[RPBE ΔSCF on r2SCAN+rVV10 geometries] bare Co(0001) slab, surface Co atom (bonded to 9 Co, and to Mg of the adsorbate; level with the adsorbate-free surface's top heavy atom; one of 3 alike) beside reacted MgCp2 (split into C5H5Mg (on Co) and C5H5 (on Co)), adsorbate coverage of 1.19 per nm² (remark: its lab check passed, but had no case like this; other products may be lower; about the mean of a spin-split line): ΔE_B(Co 2p3/2) relative to the substrate line = -0.11 eV
[PBEsol ΔSCF on r2SCAN+rVV10 geometries] clean CoSi2(111) with the surface stacking sequence Si/Co/Si, surface Co atom (bonded to 7 Si, and to 2 C of the adsorbate; 0.4 Å below the adsorbate-free surface's top heavy atom; one of 3 alike) beside intact adsorbed benzene, adsorbate coverage of 0.91 per nm² (remark: its lab check passed, but had no case like this): ΔE_B(Co 2p3/2) relative to the substrate line = 0.10 eV